Computed values

## Ni2GeSi (space group P21/m), (010) surface, 5.0 Å film
PBEsol results
density of states within about 0.2 eV of the Fermi level: 0.502 states/eV per atom

## trigonal InAlAsSb(11-20) slab (space group P3m1), 10.8 Å thick layer
PET-OMAD-S (machine-learned potential) results
surface energy: 0.51 J/m2